Crystal, Space group, System, Method, Result
trigonal tellurium, P3121, interstitial zinc, DD-RSH-CAM, "r_min(Zn–Te), charge state q = +2 2.63 Å; r_min(Zn–Te), charge state q = 0 2.57 Å"
alpha-arsenic telluride, -, "zinc atom occupying an arsenic lattice site, Wyckoff letter i, multiplicity 4, bonded to 6 Te, mean bond length 2.88 Å", HSE06, "r_min(Zn–Te), charge state q = +1 2.55 Å; displacement of Zn from the lattice site in charge state +1 0.88 Å; r_min(Zn–Te), charge state q = -1 2.62 Å; displacement of Zn from the lattice site in charge state -1 0.67 Å"